DFT results

| formula | space group | case | method | remark | result |
|---|---|---|---|---|---|
| ordered Sc1.5Ga0.5YN3 | P3m1 | - | HSE | - | calculated minimum vertical band gap 2.399 eV |
| Sr2TeH2 | I4/mmm | - | PET-MAD-S 1.6+D3(BJ) (machine-learned potential) | - | stiffness matrix element C44 24.56 GPa; VRH Poisson's ratio 0.206; polycrystalline longitudinal elastic wave velocity vl 4.060 km/s; polycrystalline transverse sound velocity 2.470 km/s; Debye temperature derived from elastic moduli 289.9 K |
| Ta5V | P4/mmm | - | SevenNet-l3i5 (machine-learned potential) | - | polycrystalline shear modulus in the Voigt-Reuss-Hill approximation 23.55 GPa; E_VRH 67.79 GPa; stiffness matrix element C11 227.8 GPa; stiffness matrix element C12 165.3 GPa; stiffness matrix element C13 160.3 GPa; stiffness matrix element C33 255.8 GPa |
| Zn2STe | P3m1 | -2.4% biaxial strain in the (11-20) plane | r²SCAN | - | strain energy Es 9.688 meV per atom; mean in-plane stress σ∥ (positive = tensile) -2.697 GPa |
| Mg4CoPt3Sb4 | P-43m | - | r2SCAN+rVV10 | - | DOS near EF (about ±0.4 eV) 0.476 states/eV per atom |
| YMn2Pb2 | I4/mmm | - | HISS | not the ground state | magnetic moment 1.70 μB/atom |
| SnCSi | P3m1 | - | DFT-LDA | - | volume 16.4 Å³ per atom |
| SrIrO3 | Imma | - | r²SCAN | without LO-TO splitting | highest Γ-point phonon frequency 674 cm⁻¹ |